formula & system & theory & remark & N_s↑ − N_s↓ in the atom's PAW sphere [electrons] & p-projected spin density integrated over the atomic PAW sphere [electrons] & net spin of d character in the atom's projector augmented-wave sphere [electrons] \\
\hline
amorphous Ga2O3 & Ga atom (neighbours O at 1.85, 1.85, 1.88 and 1.90 Å; nearest metal Ga at 2.95 Å; 4.99 Å from the defect) at an O vacancy (charge +1; the missing O was bonded to 3 Ga; nearest metals Ga at 1.7 Å, Ga at 2.1 Å, Ga at 2.4 Å, Ga at 3.2 Å and Ga at 3.4 Å) & r2SCAN & a learned potential made the glass; this form is never the stable one in HSE06 & 0.006 & 0.003 & 0.001 \\
amorphous InGaZnO4 of low density (4.75 g/cm³) & In atom (neighbours O at 2.09, 2.09, 2.14, 2.19 and 2.27 Å; nearest metal Zn at 2.90 Å; 4.08 Å from the defect) at an O vacancy holding one H (charge 0; as H on metal; the missing O was bonded to 2 In and 1 Ga; nearest metals Ga at 1.7 Å, In at 1.9 Å, Ga at 3.3 Å, In at 3.4 Å and Zn at 3.7 Å) & r2SCAN & a learned potential made the glass; this form is never the stable one in HSE06 & 0.008 & 0.006 & 0.002 \\